Simulation summary

La2FeRhSi2 (#115) by r2SCAN → resistivity times mean free path along worst axis 36.3 ×10⁻¹⁶ Ω m²
Ni5ZnGa4 (#123) by r2SCAN → resistivity times mean free path along worst axis 9.29 ×10⁻¹⁶ Ω m²
ZrNiAl-type YbPdSn by r2SCAN → resistivity times mean free path along worst axis 17.7 ×10⁻¹⁶ Ω m²
Zr3Au2Zn7 (#166) by r2SCAN → resistivity times mean free path along worst axis 16.7 ×10⁻¹⁶ Ω m², spin polarisation of current -11 %
Y2Ni4In3 (#64) by r2SCAN → resistivity times mean free path along worst axis 21.0 ×10⁻¹⁶ Ω m²
FeCo5Ni12 (Cmmm) by r2SCAN → resistivity times mean free path along worst axis 10.3 ×10⁻¹⁶ Ω m², spin polarisation of current 69 %
Ti5Si3C (P63/mcm) by r2SCAN → resistivity times mean free path along worst axis 21.1 ×10⁻¹⁶ Ω m²
La4GeSeS2 (#10) by r²SCAN+rVV10 → resistivity times mean free path along worst axis 24.8 ×10⁻¹⁶ Ω m²
SrLaAgAu (#38) by r2SCAN → resistivity times mean free path along worst axis 28.9 ×10⁻¹⁶ Ω m²
VMnIr6 (#123) by r2SCAN → resistivity times mean free path along worst axis 10.5 ×10⁻¹⁶ Ω m², spin polarisation of current 10 %
BiGaCrO5 (#15) by r²SCAN+U → resistivity times mean free path along worst axis 249 ×10⁻¹⁶ Ω m², spin polarisation of current 100 %
Ti3AuZn2 (#123) by r2SCAN → resistivity times mean free path along worst axis 28.3 ×10⁻¹⁶ Ω m²